formula, symmetry, functional, result
Gd2Si4CN6, P21/c, r2SCAN, mean Bader charge (Gd) 2.05 e; mean Bader charge (Si) 3.10 e; mean Bader charge (C) -2.92 e; mean Bader charge (N) -2.26 e
Co3NiPt4, I4/mmm, r2SCAN, mean Bader charge (Co) 0.60 e; mean Bader charge (Ni) 0.36 e; mean Bader charge (Pt) -0.54 e
PdPtSbO6, C2/c, r2SCAN, mean Bader charge (Pd) 1.38 e; mean Bader charge (Pt) 1.68 e; mean Bader charge (Sb) 3.01 e; mean Bader charge (O) -1.01 e
HfZr2Ni4P4, No. 6, r2SCAN, mean Bader charge (Hf) 1.75 e; mean Bader charge (Zr) 1.64 e; mean Bader charge (Ni) -0.12 e; mean Bader charge (P) -1.13 e
SrW2Si2C, No. 123, r2SCAN, mean Bader charge (Sr) 1.36 e; mean Bader charge (W) 0.71 e; mean Bader charge (Si) -0.60 e; mean Bader charge (C) -1.59 e
CsCdPuS3, No. 63, r²SCAN+rVV10, mean Bader charge (Cs) 0.82 e; mean Bader charge (Cd) 0.78 e; mean Bader charge (Pu) 1.81 e; mean Bader charge (S) -1.14 e
Hf3MnCo2, No. 123, r2SCAN, mean Bader charge (Hf) 1.28 e; mean Bader charge (Mn) -1.23 e; mean Bader charge (Co) -1.31 e
In3Te, No. 123, r²SCAN+rVV10, mean Bader charge (In) 0.25 e; mean Bader charge (Te) -0.76 e